## SnWO5 in Cm
r2SCAN results
remark: doubtful
hole effective mass mh* harmonically averaged over directions: 5.567 m_0